r2SCAN+rVV10 predicts that BaThBr6 (barium thorium bromide) in Pmma (remark: without LO-TO splitting) has a maximum zone-center phonon frequency (no LO-TO splitting) of 174 1/cm.

r2SCAN gives Cu2ScGaO4 (copper scandium gallium oxide) in P-3m1 an enthalpy of formation of -2.02 eV atom⁻¹.

r2SCAN gives BaRh2Ge2 (barium rhodium germanide) in I4/mmm a √⟨u²⟩ per Cartesian component for Ba at 0 K of 0.039 Å, a √⟨u²⟩ per Cartesian component for Rh at 0 K of 0.036 Å and a √⟨u²⟩ per Cartesian component for Ge at 0 K of 0.040 Å.

PBEsol+U gives magnesiochromite (magnesium chromite) a strongest IR peak position of 474 1/cm, an intensity of the strongest infrared line of 2980 km/mol, a total IR intensity of 4495 km/mol and an ω_LO,max of 711 1/cm.